crystal	system	theory	remark	computed electronic band gap (counting any defect levels) [eV]
polar orthorhombic (Pca21) ZrO2 with Ca on 3.12% of the cation sites and Ta on 6.25% of the cation sites	fully relaxed, single Zr29Ta2CaO64 SQS	r2SCAN meta-GGA	not checked against measurements	4.13